r²SCAN+SOC predicts that C8H20Br4N2Pb (P21/c, No. 14) has a valence-band spin-splitting energy of 0.00 meV, a valence-band spin-splitting strength α_v of 0.00 eV Å, a SOC-induced conduction-band spin splitting of 0.00 meV and a conduction-band spin-splitting coefficient α of 0.00 eV Å.

DFT (r2SCAN) gives intermetallic PtCu2Zn8 (Imm2, No. 44) a real part of the dielectric constant at a wavelength of 633 nm of -8.3 and an imaginary permittivity ε″ at 633 nm of 18.

DFT (r2SCAN) predicts that ScFe4Sn (F-43m) has a principal component of the electric field gradient at the scandium site of 0.00 ×10²¹ V/m², a principal component of the electric field gradient at the iron site of -9.20 ×10²¹ V/m², a (V_xx − V_yy)/V_zz at the Fe site of 0.00 and a principal component of the electric field gradient at the tin site of 0.00 ×10²¹ V/m².

r²SCAN+U predicts that Li2MnF4 (lithium manganese fluoride) (P4322, No. 95) has a saturation magnetization of 0.77 T.

DFT (r2SCAN) predicts that Sr2Au4Zn5 (Fmmm) has a reflectivity at 450 nm of 59 %, a reflectivity at 550 nm of 60 %, a reflectivity at 633 nm of 64 % and a reflectivity at 650 nm of 65 %.

DFT (r2SCAN) predicts that Rh5Ga2Ge (rhodium gallium germanide) (Pbam, No. 55) has a hyperbolic bandwidth of 0.00 eV and an average interband ε₂ between 800 and 2500 nm of 47.

r²SCAN+rVV10 predicts that K3LaU2S6 (potassium lanthanum uranium sulfide) (C2/m, No. 12) has a m_h* along a of 1.7 m0, a b-axis hole effective mass of 1.7 m0 and an out-of-plane hole effective mass (⊥ ab) of 42 m0.

DFT (r2SCAN) gives LaCuGe2 (lanthanum copper germanide) (Cmcm, No. 63) a shear modulus of elasticity of 46.9 GPa, a Young modulus of 119 GPa, a Poisson ratio of 0.27, a crystallographic density D_x of 7.17 g/cm³, a bulk modulus −V(∂P/∂V) of 86.9 GPa and an elastic anisotropy (universal index) of 0.49.

r²SCAN+rVV10 gives C12H16N2NiO8 (P-1, No. 2) a saturation magnetization of 0.071 T.

r²SCAN+rVV10 predicts that Tl2Ag2HfTe4 (C2/m) has an energy above the convex hull of 21 meV per atom, a cohesive energy of 3.56 eV atom⁻¹, a crystallographic density D_x of 8.34 g/cm³ and an E_form (SOC) of -0.443 eV atom⁻¹.

r²SCAN+rVV10 predicts that C9H8INO2S (P-1, No. 2) has a principal component of the electric field gradient at the nitrogen site of -7.76 ×10²¹ V/m², a (V_xx − V_yy)/V_zz at the N site of 0.25, a magnitude of e²qQ/h at the N site of 3.83 MHz, a highest pure quadrupole resonance frequency of nitrogen of 3.11 MHz, a principal component of the electric field gradient at the sulfur site of 16.7 ×10²¹ V/m² and a (V_xx − V_yy)/V_zz at the S site of 0.44.

DFT (r2SCAN) gives Ba2SrGe6 (barium strontium germanide) (Immm, No. 71) a ΔH_f of -0.53 eV atom⁻¹.

DFT (r2SCAN) gives LaYGaGe (Amm2) an elastic constant C11 of 123 GPa, an elastic constant C12 of 41.8 GPa, an elastic constant C13 of 29.5 GPa, an elastic constant C22 of 122 GPa, an elastic constant C23 of 43.8 GPa and an elastic constant C33 of 134 GPa.

DFT (r2SCAN) gives intermetallic YAg8Zn4 (I4/mmm, No. 139) an average volume of yttrium atoms by Bader partitioning of 16.6 Å^3, an average volume of silver atoms by Bader partitioning of 19.0 Å^3 and an average volume of zinc atoms by Bader partitioning of 13.8 Å^3.

DFT (r2SCAN) gives intermetallic ZrTa2 (Fd-3m, No. 227) a free-carrier plasma frequency of 4.26 eV, an rms band velocity at the Fermi level of 2.73 ×10⁵ m/s, a ρ_0 × λ of 8.18 ×10⁻¹⁶ Ω m² and a spin polarization of the current of -12 %.

r²SCAN+U+rVV10 shifted to the HSE06 gap gives CoTcO4Br (P-1, No. 2) a refractive index n at 18° from [100] (λ = 589 nm) of 2.43, an index of refraction at 589 nm for light polarized 37° from the c-axis of 2.61 and a principal refractive index at 589 nm approximately along b* of 2.65.

r²SCAN+rVV10 predicts that BiSbAs (Cm, No. 8) has an antimony 5p occupation number per atom of 3.2, a centroid of the occupied Sb 5p PDOS (E_F = 0) of -3.42 eV, an arsenic 4s occupation number per atom of 1.8, a centroid of the occupied As 4s PDOS (E_F = 0) of -10.86 eV, an arsenic 4p occupation number per atom of 3.5 and a centroid of the occupied As 4p PDOS (E_F = 0) of -3.06 eV.

DFT (r2SCAN) gives EuAg2InS4 (europium silver indium sulfide) (I-42m, No. 121) a ρλ product along the least favorable axis of 120 ×10⁻¹⁶ Ω m² and a spin polarization of the current of -28 %.

r²SCAN+U gives Mn4Ta2O9 (manganese tantalum oxide) (P-3c1, No. 165) an average partial charge on manganese by Bader partitioning of 1.55 e, an average partial charge on tantalum by Bader partitioning of 2.95 e and an average partial charge on oxygen by Bader partitioning of -1.35 e.

r²SCAN shifted to the HSE06 gap gives Na2BaInF8 (sodium barium indium fluoride) (P2/m, No. 10) a refractive index n at 21° from [100] (λ = 589 nm) of 1.40, a refractive index along the b axis at 589 nm of 1.42 and an index of refraction at 589 nm for light polarized 20° from the c-axis of 1.55.

DFT (r2SCAN) gives ZrW2B4 (Immm) an unscreened Drude plasma energy of 5.76 eV, a lowest bare plasma energy over all polarisations of 5.42 eV, a lowest plasmon energy ħω_pl of 23.71 eV, a total solar absorptance of an opaque surface of 37 %, a luminous transmittance T_lum for a 10 nm thin film of 19 % and a hyperbolic bandwidth of 0.00 eV.

DFT (r2SCAN) predicts that ordered Ba0.25Sr0.5Ca0.25 (Pmm2, No. 25) has an average volume of barium atoms by Bader partitioning of 49.3 Å^3, an average volume of strontium atoms by Bader partitioning of 50.1 Å^3 and an average volume of calcium atoms by Bader partitioning of 71.8 Å^3.

r²SCAN+U gives ahlfeldite (NiSeO3·2H2O) a nickel 3d occupation number per atom of 8.2, a centroid of the occupied Ni 3d PDOS (E_VBM = 0) of -2.19 eV, a hydrogen 1s occupation number per atom of 0.4, a centroid of the occupied H 1s PDOS (E_VBM = 0) of -7.32 eV, a selenium 4p occupation number per atom of 2.1 and a centroid of the occupied Se 4p PDOS (E_VBM = 0) of -4.63 eV.

r²SCAN+U gives strontium ferrate(IV) (C2/m, No. 12) a m_e* (DOS) of 16 m0, a conduction band effective density of states N_c at 300 K of 1.6e+21 cm⁻³, a gap to the next-higher conduction band in the same spin channel of 0.02 eV, an effective mass of a hole (m*_h) of 5.1 m0, a valence band DOS mass of 7.2 m0 and an effective valence band density of states (300 K) of 4.8e+20 cm⁻³.